Computed values

[RPBE//r2SCAN+rVV10] clean Si(001)-(2×1) apart from the reaction site, reaction SnH2* → SnH* + H* (decomposition of an adsorbed fragment; the group's H moves to a surface Si atom that is bonded to its site) bridging neighbouring atoms of two dimers in one row (Si and Si), 2.36 nm² cell (remark: not checked against measurements): ΔE_r (product at best site found) = -0.95 eV
[RPBE//rev-vdW-DF2] surface reaction Al(C2H5)3Cl(ads) + ScCl2(ads) → Al(C2H5)2Cl(ads) + Sc(C2H5)Cl2(ads) on Al/Sc-terminated Al3Sc(111) (remark: this method puts whole depositions too far uphill): reaction energy E_rxn, non-interacting separate adsorbates = -0.55 eV
[RPBE//rev-vdW-DF2] splitting of chemisorbed SiBr3 into adsorbed SiBr2 and a bromine adatom on Si-terminated TaSi2(10-12) (remark: not checked against measurements): reaction energy E_rxn, non-interacting separate adsorbates = -0.25 eV
[RPBE//rev-vdW-DF2] dissociation of adsorbed AlH2(N(CH3)2) into adsorbed AlH(N(CH3)2) and an adsorbed H atom on the Al-terminated (100) surface of RuAl (remark: this method puts whole depositions too far uphill): reaction energy E_rxn, non-interacting separate adsorbates = 0.44 eV